Simulation summary

| Compound | Symmetry | Case | experiment | Method | Result |
|---|---|---|---|---|---|
| MnFeSi$_{2}$ (manganese iron silicide) | P2$_{1}$, no. 4 | (20-1) facet | - | r2SCAN | work function 4.7 eV |
| Ti$_{3}$O$_{2}$ (titanium oxide) | R-3c, no. 167 | - | - | r2SCAN+DMFT at 600 K with no U on the anions | weight of the conductivity under 0.5 eV by DMFT, as a share of the bands' 106 %; daylight transmittance of a metal's 10 nm film by DMFT 23 %; solar absorptance of a flat surface by DMFT 43.1 %; absorption coefficient at 5000 nm by DMFT 16.0 per μm; reflectance at 5000 nm by DMFT 72 %; paramagnet's gap in DMFT's optics 0.0 eV |
| K$_{2}$HfF$_{6}$ (potassium hafnium fluoride) | P-3m1, no. 164 | - | K2HfF6 (monoclinic, C2/c): refractive index 1.461 (single crystal, greatest principal value) | r2SCAN0, of the electrons alone, at long wavelengths | birefringence 0.010; refractive index 1.415 |
| La3Pd2Sn3 | Cmcm | (010) surface | - | r2SCAN | surface energy 0.7 J/m2 |